PbPdBr6 in R-3m | GLLB-SC (remark: doubtful) | electron band mass: 0.22 mₑ
CsAlS2 in C2/c | r2SCAN-L | electron band mass: 0.35 mₑ
Al3InS4 in P63mc | rVV10 | electron band mass: 0.54 mₑ
Cd3MgCa2Sb4 in Cm | LDA (remark: doubtful) | electron band mass: 0.18 mₑ
PbRa2BaF8 in P4/mmm | WC | electron band mass: 1.09 mₑ
Nb2HfSrO8 in P-3m1 | r2SCAN | electron band mass: 1.00 mₑ
Al5NP4 in R3m | AM05 | electron band mass: 0.22 mₑ
GaIn4BP6 in C222 | r2SCAN | electron band mass: 0.14 mₑ
Zn4Li4As3P in Cm | PBEsol | electron band mass: 0.17 mₑ
HfTi3Si2C6 in P3m1 | r2SCAN-L (remark: doubtful) | electron band mass: 0.80 mₑ
CdSr4S5 in I4/mmm | PBEsol | electron band mass: 0.32 mₑ
AlZnAsS in R3m | r2SCAN | electron band mass: 0.20 mₑ
Rb2KIrCl6 in I4/m | PBEsol | electron band mass: 0.94 mₑ
Ti2LaKO6 in C2/m | HSE06 | electron band mass: 1.12 mₑ
Zr2SnBaO6 in Imm2 | AM05 | electron band mass: 0.64 mₑ
Sr4SeTe3 in Cmmm | r2SCAN (remark: doubtful) | electron band mass: 0.36 mₑ
NaCsGe2H6 in Pm | r2SCAN+D3(BJ) | electron band mass: 0.53 mₑ
Cs2Cd3Zr2S8 in P-1 | PBEsol (remark: doubtful) | electron band mass: 0.67 mₑ
GaGeP in P3m1 | PBEsol | electron band mass: 0.16 mₑ
barium aluminum tantalate in Fm-3m | r2SCAN | electron band mass: 0.92 mₑ
Ga4PAsSb2 in I-4 | PBEsol | electron band mass: 0.03 mₑ
AuRb3CsBr3 in Amm2 | r2SCAN | electron band mass: 0.63 mₑ
Zn4HgSe4Te in Imm2 | HLE17 | electron band mass: 0.13 mₑ
TaNa3S2Se2 in Fmm2 | vdW-DF2 | electron band mass: 1.56 mₑ